DFT results

## α-quartz SiO2(0001) with 9.7 geminal SiOH/nm², band of the symmetric Si-O stretch of OH bonded to Si (2 modes per cell) at the reacting site before the step O-H* + HfCl4 → O-HfCl3* + HCl, 1.4 nm² supercell
GGA-PBEsol results
remark: such values missed their lab check in r2SCAN+rVV10; less sure, as it couples to atoms that were held
harmonic wavenumber (intensity-weighted mean): 861 cm-1